{"formula": "strontium zirconate/lanthanum lutetium oxide heterojunction on a (001) LaLuO3 substrate", "xc": "a dielectric-dependent hybrid + spin-orbit coupling", "remark": "this method failed a lab check: barrier for electrons", "electron barrier from the first layer into the second [eV]": 1.525}